Calculated properties

We ran r²SCAN with half a core hole on an O atom (neighbours Ga at 1.93 Å (which has 5 O), Zn at 2.15 Å (4 O), In at 2.23 Å (6 O), In at 2.23 Å (4 O); 2.47 Å from the defect) at an O vacancy (charge +2; the missing O was bonded to 1 In, 1 Ga and 1 Zn; nearest metals Ga at 2.1 Å, Zn at 2.1 Å, In at 2.5 Å, Ga at 3.0 Å and Zn at 3.4 Å) in amorphous form of InGaZnO4 (remark: such values missed their lab check; a learned potential made the glass) and found that its shift of the onset of the O K-edge absorption (relative to the same atom without the defect) is 0.05 eV and its shift of the centroid of the O K-edge absorption (relative to the same atom without the defect) is -0.07 eV.
We ran optB88-vdW//rev-vdW-DF2 on the reaction cyclo[CCCCHCHCH]* → CCHCHCHCC* on Ir(211) (remark: the same calculation in rev-vdW-DF2 missed its lab check) and found that its activation barrier from the adsorbed reactant is 1.08 eV.
We ran DFT (r2SCAN) on N on O's site in a stack of monoclinic HfO2(010) between W(110) electrodes with 5.6 more O per nm² (1.7 Å from the electrode's outer plane at interface 1, at a site bonded to 2 Hf + 2 W, 9.4×10¹³ per cm²) (remark: one site in one model; not checked against measurements) and found that its formation energy at the electrode's Fermi level (against N2 molecules and O2 molecules) is 2.52 eV.
When bis(tert-butylimido)bis(dimethylamido)molybdenum adsorbed on a full inhibitor layer of bis(dimethylamino)dimethylsilane (bound by SiMe2(NMe2)2 → SiC4H12N* + C2H6N*; 1.1 per nm²), less one molecule per cell, on clean TiN(100) (cell footprint 1.78 nm²) is calculated with rev-vdW-DF2//r²SCAN+rVV10 (remark: not checked against measurements), the molecular adsorption energy (negative if bound) is -2.89 eV.